Calculated properties

Formula; Symmetry; Method; Result
cubic GaCoNbLi; F-43m, #216; r²SCAN; electron effective mass 3.40 mₑ
triclinic C12H9Cl3N2Sn; P-1, #2; r2SCAN+rVV10 shifted to the HSE06 gap; "calculated absorption onset relative to the band gap 0.08 eV; E_onset (direct absorption, α = 10/μm) 2.70 eV; 589 nm absorption coefficient due to k-conserving transitions 0.00 per μm; ideal PCE at 0.5 μm absorber thickness (direct transitions only) 10.9 %"
monoclinic CaN2H4; P2_1/c, #14; r²SCAN; "N 2p electron count per atom (filled states) 4.5; mean energy of the filled nitrogen 2p states measured from the valence band edge -2.67 eV; H 1s electron count per atom (filled states) 0.4; mean energy of the filled hydrogen 1s states measured from the valence band edge -5.80 eV"
monoclinic MoNb2S6; C2/m, #12; r2SCAN+rVV10; "lightness (L*) 71; a* (CIELAB colour) -7; CIELAB b* 10; chroma C* 13"
orthorhombic Sr3Sb2O; Cmcm, #63; r2SCAN+rVV10; bulk modulus K 42 GPa
orthorhombic Al3Pt4Ti; Pmma, #51; r²SCAN; "D(EF) with spin-orbit interaction 0.43 per eV per atom; cohesive energy Ec including the spin-orbit interaction 5.49 eV per atom"
monoclinic CuRhSr3; P2_1/m, #11; r²SCAN; bulk modulus K 24 GPa
monoclinic CoDy2Si2; C2/m, #12; r²SCAN; bulk modulus K 102 GPa